Simulation summary

[DFT-LDA] SnSi2Ge3 (P3m1): c33 = 159.6 GPa, c44 = 45.24 GPa